DFT results

According to HSE06 with spin–orbit coupling, the Cd$_{0.8125}$Zn$_{0.1875}$Se/Zn$_{0.125}$Cd$_{0.5}$Mg$_{0.375}$S$_{0.4375}$Se$_{0.5625}$ interface grown on Zn$_{0.25}$Cd$_{0.75}$Se(001) has a CBO (second layer − the first layer) of 0.452 eV, a VBO (first layer − the second layer) of 0.400 eV, a theoretical energy gap of the first layer of 1.49 eV and a theoretical energy gap of the second layer of 2.34 eV.
At the HSE06 with spin–orbit coupling level, the ZnTe/CdSe interface grown on ZnTe(001) shows a CBO (second layer − the first layer) of -1.38 eV, a VBO (first layer − the second layer) of 0.770 eV, a theoretical energy gap of the first layer of 1.99 eV and a theoretical energy gap of the second layer of 1.38 eV. In the lab, the interface of ZnTe with CdSe shows a conduction band offset of 1.35 eV (ZnTe's edge is the higher, film) and a valence band offset of 0.64 eV (in size).
According to a dielectric-dependent hybrid with spin–orbit coupling, the β-Ga2O3/β-Ga1.75In0.25O3 interface grown on β-Ga1.75In0.25O3($\bar{2}$01) has a CBO (second layer − the first layer) of 0.0110 eV, a theoretical energy gap of the first layer of 4.80 eV and a theoretical energy gap of the second layer of 4.76 eV.
According to a dielectric-dependent hybrid with spin–orbit coupling, the YIn$_{0.75}$Sc$_{0.25}$O$_3$/PbTiO$_3$ interface grown on Sr$_{0.5}$Pb$_{0.5}$TiO$_3$(001) (remark: this method failed a lab check: barrier for electrons) has a CBO (second layer − the first layer) of -2.10 eV.
According to HSE06 with spin–orbit coupling, Al0.875Ga0.125P/Al0.25Ga0.75P on AlP(110) has a CBO (second layer − the first layer) of 0.375 eV, a VBO (first layer − the second layer) of -0.392 eV, a theoretical energy gap of the first layer of 2.24 eV and a theoretical energy gap of the second layer of 2.23 eV.
At the HSE06 with spin–orbit coupling level, the AlSb$_{0.625}$P$_{0.375}$/GaSb$_{0.75}$P$_{0.25}$ interface grown on InP(001) shows a CBO (second layer − the first layer) of 0.0383 eV, a VBO (first layer − the second layer) of -0.564 eV, a theoretical energy gap of the first layer of 1.38 eV and a theoretical energy gap of the second layer of 0.858 eV.
At the HSE06 with spin–orbit coupling level, Si0.59375Ge0.40625/Ge on Si0.5Ge0.5(001) shows a CBO (second layer − the first layer) of 0.338 eV, a VBO (first layer − the second layer) of -0.581 eV, a theoretical energy gap of the first layer of 0.924 eV and a theoretical energy gap of the second layer of 0.681 eV.
According to HSE06 with spin–orbit coupling, ZnO/Mg0.1875Cd0.25Zn0.5625O on ZnO(0001) has a CBO (second layer − the first layer) of -0.326 eV, a theoretical energy gap of the first layer of 2.47 eV and a theoretical energy gap of the second layer of 2.24 eV.
At the HSE06 with spin–orbit coupling level, InAs0.75P0.25/GaSb on GaSb(001) shows a CBO (second layer − the first layer) of 0.757 eV, a VBO (first layer − the second layer) of -0.603 eV, a theoretical energy gap of the first layer of 0.435 eV and a theoretical energy gap of the second layer of 0.589 eV.
At the HSE06 with spin–orbit coupling level, the AlSb0.375As0.625/AlSb0.625As0.375 interface grown on AlSb0.375As0.625(001) shows a CBO (second layer − the first layer) of 0.0558 eV, a VBO (first layer − the second layer) of -0.255 eV, a theoretical energy gap of the first layer of 1.56 eV and a theoretical energy gap of the second layer of 1.36 eV.
According to HSE06 with spin–orbit coupling, the Ga$_{0.5}$In$_{0.5}$P/In$_{0.5}$Al$_{0.375}$Ga$_{0.125}$P interface grown on GaAs(001) has a CBO (second layer − the first layer) of 0.0650 eV, a VBO (first layer − the second layer) of 0.195 eV, a theoretical energy gap of the first layer of 1.94 eV and a theoretical energy gap of the second layer of 2.20 eV.
According to a dielectric-dependent hybrid with spin–orbit coupling, β-Al0.25In0.5Ga1.25O3/β-Al0.75In0.5Ga0.75O3 on β-Al0.25In0.5Ga1.25O3(−201) has a CBO (second layer − the first layer) of 0.223 eV, a theoretical energy gap of the first layer of 4.55 eV and a theoretical energy gap of the second layer of 4.88 eV.
At the HSE06 with spin–orbit coupling level, the Al$_{0.875}$Ga$_{0.125}$P$_{0.6875}$Sb$_{0.3125}$/AlP$_{0.9375}$As$_{0.0625}$ interface grown on AlAs$_{0.4375}$P$_{0.5625}$(110) shows a CBO (second layer − the first layer) of 0.00190 eV, a VBO (first layer − the second layer) of 0.976 eV, a theoretical energy gap of the first layer of 1.16 eV and a theoretical energy gap of the second layer of 2.13 eV.
At the HSE06 with spin–orbit coupling level, MgS0.3125Te0.6875/Zn0.6875Mg0.3125Te on MgS0.3125Te0.6875(110) shows a CBO (second layer − the first layer) of 0.0916 eV, a VBO (first layer − the second layer) of -0.608 eV, a theoretical energy gap of the first layer of 2.72 eV and a theoretical energy gap of the second layer of 2.20 eV.
At the HSE06 with spin–orbit coupling level, the ZnSe$_{0.6875}$S$_{0.3125}$/GaP$_{0.4375}$As$_{0.5625}$ interface grown on GaAs(110) (remark: this method failed a lab check: barrier for electrons) shows a CBO (second layer − the first layer) of 0.107 eV.
At the HSE06 with spin–orbit coupling level, the Si/Sn$_{0.0625}$Ge$_{0.9375}$ interface grown on Ge(001) shows a CBO (second layer − the first layer) of 0.732 eV, a VBO (first layer − the second layer) of -0.655 eV, a theoretical energy gap of the first layer of 0.469 eV and a theoretical energy gap of the second layer of 0.546 eV.